First-principles data

crystal & space group & system & functional & remark & result \\
\hline
Y2TiPd9 & P4/mmm & - & r2SCAN meta-GGA & - & mean density of states in a window of roughly ±0.4 eV centred on E$_F$ 0.432 states/eV per atom \\
La$_2$PdCuGe$_2$ & P$\bar{6}$m2, #187 & - & AM05 & - & mean density of states in a window of roughly ±0.4 eV centred on E$_F$ 0.674 states/eV per atom \\
ScPtAg & P4/nmm & - & GGA-PBEsol & - & mean density of states in a window of roughly ±0.4 eV centred on E$_F$ 0.507 states/eV per atom \\
Al4N3P & P3m1 & neutral N vacancy (site 1 of 3), 32-atom cell & r2SCAN meta-GGA & - & mean density of states in a window of roughly ±0.4 eV centred on E$_F$ 0.112 states/eV per atom \\
Ti4CrAlC2 & P-6m2 & Mg substituting for Ti (site 1 of 2), 25% Mg & r2SCAN+rVV10 & - & mean density of states in a window of roughly ±0.4 eV centred on E$_F$ 0.527 states/eV per atom; spin polarization P close to the Fermi level 0.66 %; total spin magnetic moment of the cell 2.751 μ_B; largest atomic spin magnetic moment 3.431 μ_B \\
WTi$_2$Si$_2$C$_5$ & R3m, #160 & neutral silicon vacancy defect (VSi) (site 1 of 2), periodic cell with 40 atoms & GGA-PBEsol & doubtful: the average over energy may be far from the value at the Fermi level itself, and can even change the other way & mean density of states in a window of roughly ±0.4 eV centred on E$_F$ 0.274 states/eV per atom \\
PdAuBi$_4$ & P2$_1$/c, #14 & - & OFR2 & - & mean density of states in a window of roughly ±0.4 eV centred on E$_F$ 0.476 states/eV per atom \\
TiCoAl$_4$ & Amm2, #38 & neutral titanium vacancy defect (VTi), periodic cell with 36 atoms & HSE06 hybrid DFT & - & mean density of states in a window of roughly ±0.4 eV centred on E$_F$ 0.368 states/eV per atom \\
HfZrGe$_2$ & R$\bar{3}$m, #166 & neutral zirconium vacancy defect (VZr), periodic cell with 28 atoms & rev-vdW-DF2 & - & mean density of states in a window of roughly ±0.4 eV centred on E$_F$ 0.365 states/eV per atom \\
MgIrCu$_2$ & P4/mmm, #123 & neutral iridium vacancy defect (VIr), periodic cell with 32 atoms & GGA-PBEsol & - & mean density of states in a window of roughly ±0.4 eV centred on E$_F$ 0.473 states/eV per atom \\
D024 ZrPd$_3$ & P6$_3$/mmc, #194 & - & r2SCAN meta-GGA & - & mean density of states in a window of roughly ±0.4 eV centred on E$_F$ 0.185 states/eV per atom \\
AlB$_7$N$_4$P$_4$ & Cm, #8 & - & rVV10 & - & mean density of states in a window of roughly ±0.4 eV centred on E$_F$ 0.077 states/eV per atom \\
Sc$_6$PTe$_3$Se$_2$ & C2/m, #12 & - & r2SCAN+SOC & - & mean density of states in a window of roughly ±0.4 eV centred on E$_F$ 0.454 states/eV per atom \\
Ti$_3$S & Cmcm, #63 & chlorine atom occupying a sulfur lattice site (ClS), 1-in-6 replacement & N12 & - & mean density of states in a window of roughly ±0.4 eV centred on E$_F$ 0.895 states/eV per atom \\
YRh$_2$Zn$_3$ & P6/mmm, #191 & ruthenium atom occupying a rhodium lattice site (RuRh), 1-in-12 replacement & HSE06 hybrid DFT & - & mean density of states in a window of roughly ±0.4 eV centred on E$_F$ 0.420 states/eV per atom \\
Sc$_4$Se$_3$S & Cmmm, #65 & neutral selenium vacancy defect (VSe) (site 2 of 2), periodic cell with 32 atoms & MS-B86bl & - & mean density of states in a window of roughly ±0.4 eV centred on E$_F$ 0.547 states/eV per atom \\
Mn5Si3-type Ti$_5$Si$_3$ & - & carbon atom occupying a silicon lattice site (CSi), 5.56% C doping & r2SCAN meta-GGA & - & mean density of states in a window of roughly ±0.4 eV centred on E$_F$ 0.639 states/eV per atom \\
Nb$_5$Se$_4$ & I4/m, #87 & lanthanum atom occupying a niobium lattice site (LaNb) (7-fold site), 1-in-15 replacement & HSE06 hybrid DFT & - & mean density of states in a window of roughly ±0.4 eV centred on E$_F$ 0.394 states/eV per atom \\
Y$_3$Fe$_4$Ga$_4$ & I$\bar{4}$2m, #121 & neutral yttrium vacancy defect (VY), periodic cell with 33 atoms & HSE06 hybrid DFT & - & mean density of states in a window of roughly ±0.4 eV centred on E$_F$ 0.402 states/eV per atom; spin polarization P close to the Fermi level 1.42 % \\
CaPtSiGe$_2$ & I4mm, #107 & - & HISS & - & mean density of states in a window of roughly ±0.4 eV centred on E$_F$ 0.243 states/eV per atom \\
WRh$_6$Sn & P4/mmm, #123 & titanium atom occupying a tungsten lattice site (TiW), 1-in-4 replacement & HSE06 hybrid DFT & - & mean density of states in a window of roughly ±0.4 eV centred on E$_F$ 0.413 states/eV per atom \\
B$_3$InSb$_3$As & Pmm2, #25 & - & LAK & - & mean density of states in a window of roughly ±0.4 eV centred on E$_F$ 0.117 states/eV per atom \\
Ca5Ga3 & Fmmm & neutral Ca vacancy (site 1 of 3), 32-atom cell & HSE06 hybrid DFT & doubtful: the average over energy may be far from the value at the Fermi level itself, and can even change the other way & mean density of states in a window of roughly ±0.4 eV centred on E$_F$ 0.542 states/eV per atom \\
TiMo$_5$Al$_2$ & P$\bar{4}$m2, #115 & neutral titanium on the aluminum site (TiAl), periodic cell with 32 atoms & GGA-PBEsol & - & mean density of states in a window of roughly ±0.4 eV centred on E$_F$ 0.628 states/eV per atom \\
Ti2Sn & P63/mmc & Sb substituting for Sn, 25% Sb & GGA-PBEsol & - & mean density of states in a window of roughly ±0.4 eV centred on E$_F$ 0.986 states/eV per atom \\
Heusler TiNi$_2$Sn & - & tantalum atom occupying a titanium lattice site (TaTi), 1-in-8 replacement & r2SCAN meta-GGA & - & mean density of states in a window of roughly ±0.4 eV centred on E$_F$ 0.576 states/eV per atom \\
Ti$_3$Ir$_4$In & P4/mmm, #123 & neutral titanium vacancy defect (VTi) (site 2 of 3), periodic cell with 32 atoms & r2SCAN meta-GGA & - & mean density of states in a window of roughly ±0.4 eV centred on E$_F$ 0.469 states/eV per atom \\
ZrTi$_2$N$_3$ & P$\bar{3}$m1, #164 & hafnium atom occupying a zirconium lattice site (HfZr), 1-in-8 replacement & mBEEF & - & mean density of states in a window of roughly ±0.4 eV centred on E$_F$ 0.385 states/eV per atom \\
Sc$_6$Cd$_5$Si & Cmmm, #65 & - & GGA-PBEsol & - & mean density of states in a window of roughly ±0.4 eV centred on E$_F$ 0.830 states/eV per atom \\
IrGe$_4$ & P3$_1$21, #152 & zinc atom occupying a germanium lattice site (ZnGe) (site 2 of 3), 1-in-24 replacement & GGA-PBEsol & - & mean density of states in a window of roughly ±0.4 eV centred on E$_F$ 0.295 states/eV per atom \\
WTi$_2$SiC$_4$ & Pm, #6 & - & r2SCAN+D3(BJ)-ATM & - & mean density of states in a window of roughly ±0.4 eV centred on E$_F$ 0.317 states/eV per atom \\
half-Heusler MnIrSn & - & - & TM & - & mean density of states in a window of roughly ±0.4 eV centred on E$_F$ 0.787 states/eV per atom; spin polarization P close to the Fermi level -35.28 %; largest atomic spin magnetic moment 3.614 μ_B \\